ωB97M-V/C-PCM//B3LYP-D4 run on aqueous cleavage of the Si-C bond of SiH-CH2 at a corner of the cage Si4(CH2)6, whose other corners bear H (a cluster model of SiC) by acid hydrolysis with H3O⁺, 3 additional explicit water molecules, 1 M etchant, dissociative pathway (remark: this method missed its lab check; no saddle was found, so a constrained structure stands in for it; in ωB97M-V/SMD it lies below a neighboring minimum, so is no barrier from that side; probably too high, as the hydronium must stay beside the bond) finished: ΔG(TS3) vs. separated reactants (Si–O formation, H transfer, 25 °C) = 174.7 kJ/mol
r2SCAN run on Re substituting for W in amorphous Ru46W28N26, site-averaged (remark: not checked against measurements; a learned potential made the glass; only 2 sites gave a value) finished: E_sub (vs. bulk Re and bulk W) = 0.67 eV